Formula, Space group, Functional, Formation energy from the elements [eV per atom]
BaLuPd2Ga2, No. 164, HSE06, -0.85